With HSE06, we obtain for a two-dimensional (2D) nanosheet of monoclinic HfPtS₄ (hafnium platinum sulfide) [P2/m, No. 10] (layer count 3) (remark: doubtful: the cells may differ in a second way, such as a distortion that only some of them made, so their differences needn't come from the stated change) an IP of 6.49 eV.
With PBEsol, we obtain for a (100)-oriented orthorhombic ordered Hf₀.₅Ti₀.₅O₂ surface [Pmn2₁, No. 31] (slab thickness = 5.8 Å) an IP of 7.60 eV.
With PBE+D3, we obtain for the (11-20) surface of Al2PAs [R3m] (9.9 Å film) an IP of 5.43 eV.
Calculations on a (112̄0)-oriented trigonal Al₃AsSb₂ surface [P3m1, No. 156] (slab thickness = 4.2 Å) with PBEsol yield an IP of 5.32 eV.